Simulation summary

Formula  Functional  Energy change on segregation from the bulk [eV]  Electron Schottky barrier shift ΔφBn [eV]
antimony incorporated in the film on the silicon site surrounded by 1 titanium and 3 silicon atoms (site 1) in sample 10 of silicon contacted with amorphous Ti0.50Si0.50  r2SCAN (unrelaxed, k points: 2, spin orbit: False)  -0.7  -0.209
Sb_Si at the a-Ti0.50(Si,Ge)0.50/Si0.5Ge0.5 interface (layer 1, site 5, neighbors: 4 Ti + 2 Si, wide sample 4)  HSE06 (unrelaxed)  -0.83  -0.047
arsenic dopant replacing germanium at site 3 of atomic plane 3 (coordinated by 3 Ge and 1 Si) at the interface between Si0.5Ge0.5 and amorphous Ti0.33(Si,Ge)0.67, sample 3  HSE06+SOC  -0.47  -0.847
Ga for Si in plane 2 (site 1, with 1 Ge and 3 Si as neighbours) at a contact of amorphous Ti0.50(Si,Ge)0.50 on Si0.5Ge0.5, sample 13  HSE06+SOC  -0.23  0.190